β-Si<sub>3</sub>N<sub>4</sub>(0001) slab terminated by 6.0 NH<sub>2</sub> and 6.0 NH per square nanometer of surface, N atom (in F4H3MoN2; bonded to 2 H and N; donating an H bond to F) of the adsorbed product of the step N-MoF5* + N2H4 → N-MoF4(NHNH2)* + HF (earlier: MoF6 binds at N-H and loses F as HF), coverage 0.67 per nm²
functional: r²SCAN+rVV10
remark: the product may have lower forms
N-H bond length (min): 1.01 Å
distance from N to its farthest bonded H neighbor: 1.02 Å
N–N bond length: 1.38 Å
donated H-bond length (H···F): 1.94 Å
height above the topmost non-hydrogen atom of the adsorbate-free surface: 4.0 Å